Relaxed structures from a DFT study of ZnBr adsorbed on W(110)

They can include metastable forms and reference structures, such as a clean host or a free molecule. Learned potentials proposed many of the starting structures, and made any amorphous part.

A slab (BrW64Zn), relaxed in rev-vdW-DF2 with the first 32 atoms held:
66
Lattice="10.9878 0 0 -3.6626 10.3594 0 0 0 25" pbc="T T F"
W 0 0 6
W 2.747 0 6
W 5.494 0 6
W 8.241 0 6
W -0.916 2.59 6
W 1.831 2.59 6
W 4.578 2.59 6
W 7.325 2.59 6
W -1.831 5.18 6
W 0.916 5.18 6
W 3.663 5.18 6
W 6.41 5.18 6
W -2.747 7.769 6
W 0 7.769 6
W 2.747 7.769 6
W 5.494 7.769 6
W 0.916 1.295 8.243
W 3.663 1.295 8.243
W 6.41 1.295 8.243
W 9.156 1.295 8.243
W 0 3.885 8.243
W 2.747 3.885 8.243
W 5.494 3.885 8.243
W 8.241 3.885 8.243
W -0.916 6.475 8.243
W 1.831 6.475 8.243
W 4.578 6.475 8.243
W 7.325 6.475 8.243
W -1.831 9.064 8.243
W 0.916 9.064 8.243
W 3.663 9.064 8.243
W 6.41 9.064 8.243
W -0.007 0.017 10.486
W 2.743 0 10.491
W -0.913 2.591 10.486
W 1.831 2.59 10.492
W 4.574 2.59 10.487
W 7.326 2.592 10.479
W -1.83 5.19 10.475
W 0.918 5.179 10.489
W 3.66 5.169 10.485
W 6.402 5.19 10.496
W -0.001 7.768 10.484
W 2.753 7.761 10.492
W 5.496 7.768 10.502
W 8.233 7.776 10.499
W 1.827 10.351 10.474
W 4.586 10.354 10.488
W 6.38 1.262 12.647
W 8.26 3.918 12.643
W -0.912 6.489 12.649
W -1.82 9.071 12.649
W 0.907 1.29 12.66
W 3.641 1.303 12.662
W 9.142 1.29 12.691
W 0.011 3.884 12.652
W 2.75 3.89 12.659
W 5.494 3.859 12.677
W 1.839 6.48 12.659
W 4.549 6.473 12.689
W 7.382 6.451 12.683
W 0.909 9.059 12.652
W 3.624 9.084 12.654
W 6.396 9.099 12.692
Zn 7.333 2.592 14.692
Br 6.056 7.359 14.78
